With ωB97M-V//ωB97X-D3(BJ), we obtain for gaseous HI (name: hydrogen iodide) a vertical ionization energy of 10.21 eV. Calculations on gaseous CNMe (name: methyl isocyanide) with r2SCAN-D4//ωB97X-D3(BJ) (remark: this method's mean absolute error is over its lab check's limit) yield a vertical ionization energy of 11.10 eV. Calculations on gaseous WO2(NMe2)2 (name: bis(dimethylamido)dioxotungsten) with PBE0-D3(BJ)//ωB97X-D3(BJ) (remark: not checked against measurements) yield a vertical ionization energy of 8.15 eV, an adiabatic ionization energy of 8.02 eV, an adiabatic electron affinity of 0.46 eV and an anion vertical detachment energy of 1.56 eV. With CCSD(T)//ωB97X-D3(BJ), we obtain for gaseous SiMe(OSiH3) (name: methyl(siloxo)silicon) (remark: not checked against measurements) a vertical ionization energy of 8.52 eV, an adiabatic ionization energy of 7.97 eV, a vertical electron affinity of 0.14 eV, an adiabatic electron affinity of 0.37 eV and an anion vertical detachment energy of 0.63 eV. Calculations on gaseous InCl2(NMe2) (name: dichloro(dimethylamido)indium) with ωB97M-V//ωB97X-D3(BJ) (remark: not checked against measurements) yield a vertical ionization energy of 8.52 eV, an adiabatic ionization energy of 8.00 eV, a vertical electron affinity of 0.35 eV, an adiabatic electron affinity of 1.81 eV and an anion vertical detachment energy of 2.74 eV. With B2GP-PLYP-D3(BJ)//ωB97X-D3(BJ), we obtain for gaseous Ni(MeCp)H (name: hydrido(methylcyclopentadienyl)nickel) (remark: not checked against measurements) a vertical ionization energy of 8.29 eV and an anion vertical detachment energy of 2.12 eV. Calculations on gaseous CoCl(CO)3 (name: tricarbonylchlorocobalt) with ωB97M-V//ωB97X-D3(BJ) (remark: not checked against measurements; a ground state's spin is unsure) yield a vertical ionization energy of 8.83 eV, an adiabatic ionization energy of 8.23 eV and an adiabatic electron affinity of 1.68 eV. Calculations on gaseous OsS (name: osmium monosulfide) with ωB97M-V//ωB97X-D3(BJ) (remark: not checked against measurements) yield a vertical ionization energy of 8.49 eV. Calculations on gaseous InMe2(dmp) (name: (3-dimethylaminopropyl)dimethylindium (DADI)) with ωB97M-V//ωB97X-D3(BJ) (remark: not checked against measurements) yield a vertical ionization energy of 8.07 eV and an adiabatic ionization energy of 7.05 eV. With ωB97M-V//ωB97X-D3(BJ), we obtain for gaseous SiCl2(NEtMe) (name: dichloro(ethylmethylamido)silicon) (remark: not checked against measurements) a vertical ionization energy of 7.63 eV, an adiabatic ionization energy of 6.49 eV, a vertical electron affinity of 1.21 eV, an adiabatic electron affinity of 2.39 eV and an anion vertical detachment energy of 3.34 eV. Calculations on gaseous InF(NH2) (name: amidofluoroindium) with CCSD(T)//ωB97X-D3(BJ) (remark: not checked against measurements) yield a vertical ionization energy of 8.74 eV, an adiabatic ionization energy of 7.77 eV, a vertical electron affinity of 2.07 eV, an adiabatic electron affinity of 2.45 eV and an anion vertical detachment energy of 2.76 eV. Calculations on gaseous BiF3 (name: bismuth trifluoride) with PBE0-D3(BJ)//ωB97X-D3(BJ) (remark: not checked against measurements) yield a vertical ionization energy of 12.47 eV, an adiabatic ionization energy of 12.31 eV, a vertical electron affinity of 0.78 eV, an adiabatic electron affinity of 1.58 eV and an anion vertical detachment energy of 3.35 eV. Calculations on gaseous OiPr (name: isopropoxyl radical) with r2SCAN-D4//ωB97X-D3(BJ) (remark: not checked against measurements) yield a vertical ionization energy of 9.73 eV, an adiabatic ionization energy (the cation is rearranged) of 5.68 eV, a vertical electron affinity of 1.42 eV and an anion vertical detachment energy of 1.77 eV. With r2SCAN-D4//ωB97X-D3(BJ), we obtain for gaseous BHEt2 (name: diethylborane) (remark: this method's mean absolute error is over its lab check's limit) a vertical ionization energy of 9.91 eV. Calculations on gaseous ZnEt2(NHMe2) (name: (dimethylamine)diethylzinc) with ωB97M-V//ωB97X-D3(BJ) (remark: not checked against measurements) yield a vertical ionization energy of 7.94 eV and an adiabatic ionization energy of 7.07 eV. With B2GP-PLYP-D3(BJ)//ωB97X-D3(BJ), we obtain for gaseous TiF(OH) (name: fluoro(hydroxo)titanium) (remark: not checked against measurements) a vertical ionization energy of 7.47 eV and an adiabatic ionization energy of 7.30 eV. With B2GP-PLYP-D3(BJ)//ωB97X-D3(BJ), we obtain for gaseous Ti(NH2)2(NMe2)2 (name: diamidobis(dimethylamido)titanium) (remark: not checked against measurements) a vertical ionization energy of 7.77 eV, an adiabatic ionization energy of 6.94 eV, an adiabatic electron affinity of 0.09 eV and an anion vertical detachment energy of 0.60 eV. With r2SCAN-D4//ωB97X-D3(BJ), we obtain for gaseous Mo(NH2) (name: amidomolybdenum) (remark: not checked against measurements; a structure keeps a stray imaginary mode) a vertical ionization energy of 6.83 eV, an adiabatic ionization energy of 6.78 eV, a vertical electron affinity of 0.34 eV and an adiabatic electron affinity of 0.40 eV. Calculations on gaseous AuI2 (name: gold diiodide) with PBE0-D3(BJ)//ωB97X-D3(BJ) (remark: not checked against measurements) yield a vertical ionization energy of 8.89 eV. With CCSD(T)//ωB97X-D3(BJ), we obtain for gaseous SiH2F (name: fluorosilyl radical) (remark: not checked against measurements) a vertical ionization energy of 9.09 eV, a vertical electron affinity of 0.89 eV and an anion vertical detachment energy of 2.01 eV. With r2SCAN-D4//ωB97X-D3(BJ), we obtain for gaseous Mo(NtBu)2Me (name: bis(tert-butylimido)(methyl)molybdenum) (remark: not checked against measurements) a vertical ionization energy of 6.74 eV, an adiabatic ionization energy of 6.39 eV and a vertical electron affinity of 0.65 eV. Calculations on gaseous MgCl(NCO) (name: chloro(isocyanato)magnesium) with CCSD(T)//ωB97X-D3(BJ) (remark: not checked against measurements) yield a vertical ionization energy of 10.86 eV, an adiabatic ionization energy of 10.59 eV, a vertical electron affinity of 0.51 eV, an adiabatic electron affinity of 1.18 eV and an anion vertical detachment energy of 1.99 eV. With PBE0-D3(BJ)//ωB97X-D3(BJ), we obtain for gaseous SiH2(OH2) (name: aquadihydridosilicon) (remark: not checked against measurements) a vertical ionization energy of 7.97 eV, an adiabatic ionization energy of 7.23 eV, an adiabatic electron affinity (the anion is in loosely held pieces) of 1.08 eV and an anion vertical detachment energy (the anion is in loosely held pieces) of 1.69 eV. Calculations on gaseous TaO2I (name: iododioxotantalum) with CCSD(T)//ωB97X-D3(BJ) (remark: not checked against measurements) yield a vertical ionization energy of 10.12 eV, an adiabatic ionization energy of 9.76 eV and an adiabatic electron affinity of 2.79 eV.